the (100) CeKSe₄ surface (P4/nbm, #125) (film thickness 6.3 Å) was studied in EV93, where its E_vac − E_CBM equals 3.63 eV.

Within rVV10, a sheet of ZrSn2SSe5 (Cm) (2 layers) (remark: doubtful) is found to have an E_vac − E_CBM of 5.88 eV.

Within r²SCAN+D3(BJ), the (112̄0) TiKS₂ surface (R3m, #160) (film thickness 7.1 Å) is found to have an E_vac − E_CBM of 1.90 eV.

Within TASK, the (100) SrTeF₆ surface (C2/m, #12) (film thickness 8.9 Å) is found to have an E_vac − E_CBM of 1.13 eV.

Within r²SCAN, the (010) Rb₂H₂Te surface (C2/c, #15) (film thickness 5.9 Å) is found to have an E_vac − E_CBM of 0.73 eV.

the (010) ordered In₀.₈Ga₀.₂P₀.₈As₀.₂ surface (Imm2, #44) (film thickness 4.1 Å) was studied in r²SCAN, where its E_vac − E_CBM equals 3.82 eV.

A neutral Br vacancy in a sheet of ScOBr (24 atoms per supercell) was studied in HSE, where its E_vac − E_CBM equals 3.20 eV.

the (110) BaSiF₆ surface (Fm3̄m, #225) (film thickness 15.1 Å) was studied in GGA-PBEsol, where its E_vac − E_CBM equals 2.14 eV.

Within r²SCAN+D3(BJ), the (112̄0) Ca₂SF₂ surface (P3̄m1, #164) (film thickness 9.7 Å) is found to have an E_vac − E_CBM of 1.20 eV.

the (010) Sn₄OF₆ surface (P2₁2₁2₁, #19) (film thickness 10.7 Å) was studied in BLYP, where its E_vac − E_CBM equals 2.12 eV.

Within r²SCAN, the (112̄0) SrNa₂O₂ surface (P3̄m1, #164) (film thickness 7.5 Å) is found to have an E_vac − E_CBM of 1.37 eV.

Within GGA-PBEsol, the (112̄0) AuAgK₂Te₂ surface (P6̄m2, #187) (film thickness 4.7 Å) is found to have an E_vac − E_CBM of 2.20 eV.

Within r²SCAN+D3(BJ), a two-dimensional crystal of GaTeSiAs (P3m1, #156) (1L) (remark: doubtful) is found to have an E_vac − E_CBM of 4.10 eV.

Within HISS, the (10-10) surface of CdSn3Se4 (R-3m) (4.8 Å film) is found to have an E_vac − E_CBM of 3.88 eV.

Within r²SCAN, the (110) surface of ThRhSb (F-43m) (9.4 Å film) is found to have an E_vac − E_CBM of 3.17 eV.

Within r²SCAN, the (110) SnCuScS₃ surface (Cmc2₁, #36) (film thickness 3.6 Å) is found to have an E_vac − E_CBM of 3.38 eV.

Within HSE06+D3, a two-dimensional crystal of GaSBr (Pmn2₁, #31) (1L) is found to have an E_vac − E_CBM of 3.87 eV.

the (010) SnAu₂SrSe₄ surface (I222, #23) (film thickness 15.8 Å) was studied in SOGGA, where its E_vac − E_CBM equals 4.23 eV.

the (010) AlGaS₃ surface (Pnma, #62) (film thickness 7.1 Å) was studied in HSE, where its E_vac − E_CBM equals 3.60 eV.

A sheet of Mo2SSeTe2 (C2/m) (1 layer) was studied in r²SCAN (remark: doubtful), where its E_vac − E_CBM equals 4.49 eV.

Within r²SCAN, the (001) ordered Mg₀.₅Zn₀.₅Te surface (Pnma, #62) (film thickness 11.5 Å) is found to have an E_vac − E_CBM of 2.90 eV.

Within HSE, the (101) Ga₂Te₅ surface (I4/m, #87) (film thickness 10.3 Å) is found to have an E_vac − E_CBM of 4.08 eV.

Within vdW-DF3-opt1, the (110) TlLiSe₂ surface (I4̄2d, #122) (film thickness 8.4 Å) is found to have an E_vac − E_CBM of 4.84 eV.

the (001) NbLuO₄ surface (C2/m, #12) (film thickness 13.5 Å) was studied in N12, where its E_vac − E_CBM equals 4.02 eV.